Calculated properties

Compound & Symmetry & Case & Method & Work function [eV] \\
\hline
TbIr2Si2 & I4/mmm & (001) surface, ending in half a plane of Tb over Si & DFT (r2SCAN) & 2.84 \\
Ti$_{3}$GaN & Cmcm, No. 63 & (010) facet, terminated by 2 Ga over 2 Ti & DFT (r2SCAN) & 4.30 \\
Hf$_{3}$ZrN$_{4}$ & P6$_{3}$/mmc, No. 194 & (10$\bar{1}$0) facet, terminated by Zr (out of Hf$_{2}$ZrN$_{2}$) over 2 N (out of Hf$_{2}$N$_{4}$), 2 Hf (out of Hf$_{2}$ZrN$_{2}$), ZrN$_{2}$ (out of Hf$_{2}$ZrN$_{2}$), Hf$_{2}$N$_{2}$ (out of Hf$_{2}$N$_{4}$), Hf$_{2}$N$_{2}$ (out of Hf$_{2}$ZrN$_{2}$) and Hf$_{2}$ZrN$_{2}$ & DFT (r2SCAN) & 2.78 \\
YbRh2 & Fd-3m & (311) surface, ending in half a plane of Rh over Yb & DFT (r2SCAN) & 3.77 \\
NdB$_{4}$ & P4/mbm, No. 127 & (100) facet, terminated by NdB over B & DFT (r2SCAN) & 3.23 \\
MnSnSb & Fmmm, No. 69 & (010) facet, terminated by half a layer of Sb over Sn & DFT (r2SCAN) & 4.56 \\
Ca2PdCu & P21/m & (100) surface, ending in 2 Ca over PdCu & DFT (r2SCAN) & 2.47 \\
Mg5Zn2 & C2/c & (20-1) surface, ending in MgZn over Mg & DFT (r2SCAN) & 3.73 \\